Crystal; Symmetry; System; Functional; Remark; Result
La2CoAlO6; P4/mmm; +1% biaxial strain in the (100) plane; DFT (PBE); -; calculated band-gap energy 0.00 eV
IrAs3; No. 204; -; DFT (PBEsol); -; "νH 0.241; polycrystalline P-wave velocity 5.398 km/s; aggregate shear-wave velocity VS 3.153 km/s; Debye temperature from elastic constants 389.6 K"
half-Heusler RuTaSb; -; -; r2SCAN+SOC; -; "polycrystalline P-wave velocity 5.057 km/s; aggregate shear-wave velocity VS 2.596 km/s; Debye temperature from elastic constants 322.1 K"
ordered In0.125Ga0.625Al0.25Se; No. 156; +3% biaxial strain parallel to (0001); SevenNet-l3i5+D3(BJ) (machine-learned potential); -; "E_strained − E_unstrained 13.73 meV/atom; avg. in-plane stress (+ = tension) 2.777 GPa"
ReNbS2Te2; -; sheet, +3.6% biaxial strain in its plane; r2SCAN meta-GGA; doubtful; IP 4.37 eV
Ge2SiN4; No. 6; +2.4% shear deformation between [001] and [010]; DFT (PBEsol); -; "E_strained − E_unstrained 1.510 meV/atom; shear stress σs 1.720 GPa"
Cd2AsCl; No. 156; -1.2% biaxial strain parallel to (0001); CHGNet 0.3.0 (machine-learned potential); -; "E_strained − E_unstrained 0.986 meV/atom; avg. in-plane stress (+ = tension) -0.422 GPa"
ordered Ga0.8Al0.2P; No. 44; -3.6% equibiaxial strain in (001), other strain components zero; DFT (PBE); doubtful: differences from other cells or methods may come from unequal k-meshes, smearings or other settings; conduction-band effective mass 0.31 m_e
Ag7InO4; No. 12; +1.5% biaxial strain parallel to (001); DFT (PBEsol); doubtful: the average over energy may be far from the value at the Fermi level itself, and can even change the other way; mean density of states in a window of roughly ±0.4 eV centred on EF 0.095 states/eV per atom
TaWMo2P4; Pmm2; -0.8% biaxial strain in the (001) plane; r2SCAN meta-GGA; -; cell volume per atom 14.6 Å^3/atom
Cu2SrS2; No. 139; with the lattice vectors of BaCu2S2; AM05; -; calculated band-gap energy 0.80 eV
Ruddlesden–Popper Ta2SrLi2O7; No. 139; +3% strain applied along the [001] axis; DFT (PBE); -; conduction-band effective mass 0.43 m_e
ZnCuFeMo; No. 99; -; WC; -; "mean density of states in a window of roughly ±0.2 eV centred on EF 0.612 states/eV per atom; mean Fermi velocity ⟨vF⟩ 3.458 10⁵ m/s; spin polarisation in the vicinity of the Fermi level -35.09 %; largest single-site spin moment (m_max) 2.438 μB"
L21 AlRu2Nb; -; -; DFT (PBE); -; formation enthalpy -0.64 eV per atom
ordered Mg0.5Cd0.5Te; No. 156; -; HSE06@PBE; -; calculated band-gap energy 2.11 eV
Pd3Pt5; I4/mmm; -; PET-OMat-S (machine-learned potential); -; formation enthalpy -0.04 eV per atom